[HSE06 on r²SCAN geometries] a-GaZnO (Ga:Zn = 1:5), O atom (bonded to 4 Zn; 2.55 Å from the defect) at an O vacancy with one H 2.6 Å away (charge -1; as H on metal; the missing O was bonded to 1 Ga and 2 Zn; the metals nearest to the vacant site are Zn at 1.4 Å, Zn at 1.5 Å, Zn at 1.8 Å, Ga at 2.5 Å and Zn at 2.9 Å) (remark: such values missed their lab check; a learned potential made the glass; it may ionize in a larger cell; metals trap two of the electrons, and in HSE06 such forms are almost never as stable as charge +1): ¹⁷O quadrupolar coupling constant C_Q = -2.52 MHz
[RPBE//rev-vdW-DF2] CH₃I on the (101) face of Al/Cu-terminated θ-CuAl₂ (remark: the same calculation in rev-vdW-DF2 missed its lab check): E_ads (negative if bound) = 0.04 eV, formation energy E_f with respect to gaseous CH₄, HI and H₂ = 0.78 eV
[r²SCAN] ferroelectric LiTaO3 (R3c), Pd on Ta's site (remark: the spin is unsure): number of unpaired electrons (q = -4) = 1, number of unpaired electrons (q = -5) = 0.0, local magnetic moment on the Pd atom in charge state +2, within its PAW sphere = 0.28 Bohr magnetons, local magnetic moment on the Pd atom in charge state +1, within its PAW sphere = 0.33 Bohr magnetons, local magnetic moment on the Pd atom in charge state -2, within its PAW sphere = 0.62 Bohr magnetons, local magnetic moment on the Pd atom in charge state -3, within its PAW sphere = 1.33 Bohr magnetons
[LAK on r²SCAN geometries] a-GaZnO (Ga:Zn = 5:1), Ga atom (bonded to 4 O; 3.97 Å from the defect) at an O vacancy (charge +2; the missing O was bonded to 2 Ga and 1 Zn; nearest metals Zn at 2.1 Å, Ga at 2.4 Å, Ga at 2.6 Å, Ga at 2.9 Å and Ga at 3.2 Å) (remark: such values missed their lab check; a learned potential made the glass): C_Q(⁷¹Ga) = -21.4 MHz
[r²SCAN] amorphous In-Ga oxide (In:Ga = 1:2), Ga atom (bonded to 4 O; 3.92 Å from the defect) at an O vacancy (charge 0; the missing O was bonded to 2 In and 2 Ga; nearest metals In at 1.8 Å, Ga at 2.1 Å, Ga at 2.1 Å, In at 2.6 Å and Ga at 3.3 Å) (remark: not checked against measurements; a learned potential made the glass; with the core hole its sign may differ): initial-state Ga 1s binding energy relative to the average for gallium in the defect-free film = 0.09 eV, initial-state gallium 1s core-electron binding energy minus that of the same atom without the defect = 0.09 eV
[rev-vdW-DF2] SiH₄* → SiH₃* + H* on TaSi₂(101̄2), Si-terminated, 7.9 CH₃ nm⁻² precoverage, cell cross-section 1.53 nm^2 (remark: this method missed its lab check on clean surfaces' barriers; the layer has a lower arrangement that the search missed; the surface itself rearranges; the layer rearranges into a higher form than its reference, and a lower one may exist; any barrier to entering the layer is left out): apparent activation energy relative to the gas-phase reactant = -0.61 eV
[r²SCAN] interstitial Ti in a-SiCN:H with 39 at.% H, q = +1, average of the lowest-energy sites of the cells (remark: this method missed its lab check; the glass is a bond-switching model): first-neighbour distance of the Ti atom = 1.85 Å
[harmonic transition-state theory on RPBE//rev-vdW-DF2] Zn(C₂H₅)₂* + WCl₆* → Zn(C₂H₅)₂Cl* + WCl₅* on W(110) (remark: a bond is so stretched that an adsorbate may be little more than its pieces; only an estimate, as no saddle converged): log10 of the reverse rate coefficient in s⁻¹ per surface site at 300 °C, for unit coverages of the reacting species = -12.4